Mo(NtBu)2(NMe2)2 adsorbed on Ru(0001), with a quarter layer of O in hcp hollows (2×2), coverage 0.57 per nm², intact
functional: r2SCAN+rVV10
shortest bond from adsorbate Mo to surface Ru: 2.64 Å
shortest bond from adsorbate C to surface Ru: 2.49 Å
shortest bond from adsorbate N to surface Ru: 2.23 Å
shortest bond from adsorbate Mo to surface O: 2.04 Å
largest change in Mo-N bond length on adsorption: 0.301 Å
largest change in C-N bond length on adsorption: 0.080 Å